Simulation summary

elemental silicon (Fd-3m), periodically ordered alloy containing 1 B_Si per 16 Si lattice sites, neutral Si15B cell of symmetry F-43m, in shear on (111) along [11-2], other stresses relaxed by PBEsol → true shear stress (at 1.4% shear strain) 0.63 GPa, true shear stress (at 3.5% shear strain) 1.52 GPa, true shear stress (at 7% shear strain) 2.99 GPa, true shear stress (at 10.5% shear strain) 4.34 GPa, true shear stress (at 14% shear strain) 5.45 GPa, true shear stress (at 17.5% shear strain) 6.26 GPa
lithium metaniobate (R3c), LiNbO3-type structure, in shear on (0001) along [1-100], other stresses relaxed by r2SCAN → true shear stress (at 1.4% shear strain) 0.83 GPa, true shear stress (at 3.5% shear strain) 2.03 GPa, true shear stress (at 7% shear strain) 3.96 GPa, true shear stress (at 10.5% shear strain) 5.49 GPa, true shear stress (at 12.2% shear strain) 5.95 GPa, true shear stress (at 14% shear strain) 6.28 GPa
InP (F-43m), in shear on (111) along [-1-12], other stresses relaxed by PBEsol → true shear stress (at 1.4% shear strain) 0.36 GPa, true shear stress (at 3.5% shear strain) 0.93 GPa, true shear stress (at 7% shear strain) 1.95 GPa, true shear stress (at 10.5% shear strain) 3.04 GPa, true shear stress (at 14% shear strain) 4.16 GPa, true shear stress (at 17.5% shear strain) 5.28 GPa
nickel monoaluminide (Pm-3m), in shear on (110) along [001], other stresses relaxed by PBEsol → true shear stress (at 1.4% shear strain) 1.74 GPa, true shear stress (at 3.5% shear strain) 4.32 GPa, true shear stress (at 7% shear strain) 8.40 GPa, true shear stress (at 10.5% shear strain) 11.8 GPa, true shear stress (at 14% shear strain) 14.5 GPa, true shear stress (at 17.5% shear strain) 16.1 GPa
gallium mononitride (P6_3mc), wurtzite structure, in shear on (0001) along [2-1-10], other stresses relaxed by RPBE → true shear stress (at 1.4% shear strain) 1.21 GPa, true shear stress (at 3.5% shear strain) 3.03 GPa, true shear stress (at 7% shear strain) 5.96 GPa, true shear stress (at 10.5% shear strain) 8.70 GPa, true shear stress (at 14% shear strain) 11.2 GPa, true shear stress (at 17.5% shear strain) 13.3 GPa
carborundum (P6_3mc), 4H polytype, in shear on (11-22) along [-1-123], other stresses relaxed by r2SCAN → true shear stress (at 1.4% shear strain) 2.64 GPa, true shear stress (at 3.5% shear strain) 6.45 GPa, true shear stress (at 7% shear strain) 12.4 GPa, true shear stress (at 10.5% shear strain) 17.8 GPa, true shear stress (at 14% shear strain) 22.5 GPa, true shear stress (at 17.5% shear strain) 26.6 GPa
tantalum(III) nitride (P-6m2), WC-type structure, under a constant hydrostatic tension of 2 GPa, in shear on (0001) along [1-100], other stresses relaxed, stress and strain counted from the hydrostatic state by r2SCAN → true shear stress (at 15.8% shear strain) 28.2 GPa, true shear stress (at 17.5% shear strain) 27.7 GPa, true shear stress (at 21% shear strain) 25.2 GPa
elemental tantalum (Im-3m), in shear on (112) along [-1-11], other stresses relaxed by RPBE → true shear stress (at 1.4% shear strain) 0.73 GPa, true shear stress (at 3.5% shear strain) 1.84 GPa, true shear stress (at 7% shear strain) 3.58 GPa, true shear stress (at 10.5% shear strain) 4.90 GPa, true shear stress (at 14% shear strain) 5.59 GPa
germanium (Fd-3m), periodically ordered alloy containing 1 Si_Ge per 8 Ge lattice sites, neutral Ge7Si cell of symmetry P-43m, in shear on (111) along [11-2], other stresses relaxed by PBEsol → true shear stress (at 1.4% shear strain) 0.59 GPa, true shear stress (at 3.5% shear strain) 1.43 GPa, true shear stress (at 7% shear strain) 2.65 GPa, true shear stress (at 10.5% shear strain) 3.56 GPa, true shear stress (at 14% shear strain) 4.24 GPa, true shear stress (at 17.5% shear strain) 4.73 GPa
copper (Fm-3m), in shear on (110) along [001], other stresses relaxed by RPBE → true shear stress (at 1.4% shear strain) 0.99 GPa, true shear stress (at 3.5% shear strain) 2.47 GPa, true shear stress (at 7% shear strain) 4.88 GPa, true shear stress (at 10.5% shear strain) 7.09 GPa, true shear stress (at 14% shear strain) 9.01 GPa, true shear stress (at 17.5% shear strain) 10.7 GPa
tungsten silicide (I4/mmm), C11b structure, in shear on (011) along [100], other stresses relaxed by PBEsol (remark: past the first instability in r2SCAN) → true shear stress (at 17.5% shear strain) 27.8 GPa, true shear stress (at 19.2% shear strain) 27.5 GPa, true shear stress (at 21% shear strain) 25.8 GPa
GaAs (F-43m), in shear on (110) along [1-10], other stresses relaxed by PBEsol → true shear stress (at 21% shear strain) 5.16 GPa, true shear stress (at 24.5% shear strain) 5.49 GPa, true shear stress (at 28% shear strain) 5.66 GPa, true shear stress (at 31.5% shear strain) 5.63 GPa, true shear stress (at 35% shear strain) 5.61 GPa, true shear stress (at 38.5% shear strain) 5.43 GPa
aluminium nitride (P6_3mc), periodically ordered alloy containing 1 S_N per 8 N lattice sites, wurtzite structure, neutral Al8N7S cell of symmetry P3m1, in shear on (10-10) along [-12-10], other stresses relaxed by PBEsol → true shear stress (at 1.4% shear strain) 1.45 GPa, true shear stress (at 3.5% shear strain) 3.60 GPa, true shear stress (at 7% shear strain) 6.97 GPa, true shear stress (at 10.5% shear strain) 9.94 GPa, true shear stress (at 14% shear strain) 12.3 GPa, true shear stress (at 17.5% shear strain) 14.0 GPa
Ga2O3 (C2/m), β-gallia-type structure, axes b < c < a, β = 104°, in shear on (100) along [011], other stresses relaxed by PBEsol → true shear stress (at 21% shear strain) 15.9 GPa, true shear stress (at 22.8% shear strain) 16.5 GPa, true shear stress (at 23.2% shear strain) 16.4 GPa
columbium (Im-3m), in shear on (110) along [1-11], other stresses relaxed by RPBE → true shear stress (at 1.4% shear strain) 0.43 GPa, true shear stress (at 3.5% shear strain) 0.83 GPa, true shear stress (at 7% shear strain) 2.02 GPa, true shear stress (at 10.5% shear strain) 3.50 GPa, true shear stress (at 14% shear strain) 4.92 GPa, true shear stress (at 17.5% shear strain) 6.10 GPa
platinum (Fm-3m), in shear on (111) along [-1-12], other stresses relaxed by PBEsol (remark: sensitive to the electronic smearing; past the first instability in r2SCAN) → true shear stress (at 7% shear strain) 4.18 GPa, true shear stress (at 10.5% shear strain) 5.31 GPa, true shear stress (at 14% shear strain) 5.99 GPa, true shear stress (at 15.8% shear strain) 6.19 GPa, true shear stress (at 17.5% shear strain) 6.25 GPa, true shear stress (at 19.2% shear strain) 6.15 GPa
titanium(III) nitride (Fm-3m), under a constant hydrostatic pressure of 8 GPa, in shear on (110) along [1-10], other stresses relaxed, stress and strain counted from the hydrostatic state by PBEsol → true shear stress (at 1.4% shear strain) 4.19 GPa, true shear stress (at 3.5% shear strain) 10.2 GPa, true shear stress (at 7% shear strain) 19.5 GPa, true shear stress (at 10.5% shear strain) 27.8 GPa
zirconium boride (P6/mmm), AlB2-type structure, in shear on (0001) along [1-100], other stresses relaxed by r2SCAN (remark: past the first instability in r2SCAN) → true shear stress (at 24.5% shear strain) 41.8 GPa, true shear stress (at 28% shear strain) 42.3 GPa, true shear stress (at 31.5% shear strain) 41.0 GPa
MgO (Fm-3m), in shear on (110) along [001], other stresses relaxed by RPBE (remark: past the first instability in r2SCAN) → true shear stress (at 31.5% shear strain) 37.5 GPa, true shear stress (at 35% shear strain) 36.8 GPa, true shear stress (at 38.5% shear strain) 31.2 GPa
moly disilicide (I4/mmm), C11b structure, under a constant hydrostatic pressure of 4 GPa, in shear on (110) along [1-11], other stresses relaxed, stress and strain counted from the hydrostatic state by r2SCAN → true shear stress (at 1.4% shear strain) 2.84 GPa, true shear stress (at 3.5% shear strain) 7.04 GPa, true shear stress (at 7% shear strain) 13.7 GPa, true shear stress (at 10.5% shear strain) 19.8 GPa, true shear stress (at 14% shear strain) 24.9 GPa, true shear stress (at 17.5% shear strain) 28.9 GPa
wolfram (Im-3m), in shear on (110) along [001], other stresses relaxed by r2SCAN → true shear stress (at 1.4% shear strain) 2.22 GPa, true shear stress (at 3.5% shear strain) 5.37 GPa, true shear stress (at 7% shear strain) 10.4 GPa, true shear stress (at 10.5% shear strain) 15.2 GPa, true shear stress (at 14% shear strain) 19.0 GPa, true shear stress (at 17.5% shear strain) 22.3 GPa
elemental rhodium (Fm-3m), under a constant hydrostatic pressure of 4 GPa, in shear on (111) along [11-2], other stresses relaxed, stress and strain counted from the hydrostatic state by PBEsol → true shear stress (at 1.4% shear strain) 2.19 GPa, true shear stress (at 3.5% shear strain) 5.29 GPa, true shear stress (at 7% shear strain) 9.73 GPa, true shear stress (at 10.5% shear strain) 12.9 GPa, true shear stress (at 12.2% shear strain) 13.8 GPa, true shear stress (at 14% shear strain) 14.3 GPa
lithium metatantalate (R3c), LiNbO3-type structure, in shear on (01-12) along [01-1-1], other stresses relaxed by PBEsol → true shear stress (at 14.9% shear strain) 9.87 GPa